Computed values

CsRb<sub>2</sub>Na<sub>3</sub>As<sub>2</sub> (No. 166); DFT-HSE06 (remark: doubtful: the cell and its end members may not have kept one structure); Cs<sub>3</sub>Na<sub>3</sub>As<sub>2</sub>–Rb<sub>3</sub>Na<sub>3</sub>As<sub>2</sub> mixing energy (R-3m endmembers as reference): -10.11 meV per atom